## melt-quenched amorphous InGaZnO₄ (quench rate 3 K/ps), Zn atom (with a share of the trapped electrons; neighbours O at 2.01, 2.01 and 2.01 Å; nearest metal In at 2.57 Å; 4.3 Å from the defect) at interstitial H (charge -1; as a hydroxyl; nearest metals Ga at 2.4 Å, In at 2.4 Å, Zn at 2.4 Å, In at 2.7 Å and Ga at 3.4 Å)
r²SCAN ΔSCF results
remark: not checked against measurements; a learned potential made the glass; metals trap two of the electrons, and in HSE06 such forms are almost never as stable as charge +1; includes a lasting rearrangement of the glass; without the cell's charged background, about 0.2 eV higher per unit of positive charge
EB(Zn 2p) − ⟨EB(Zn 2p, defect-free film)⟩: 0.05 eV